At the DFT-r2SCAN level, As in Si(001) exposed to Sb at Δμ_Sb = −0.65 eV shows a surface energy (E_surf) of 0.991 J/m², a potential for clearing of -1.07 eV, a distance to the nearest phase transition of 0.42 eV and an energy change on segregation of -1.36 eV.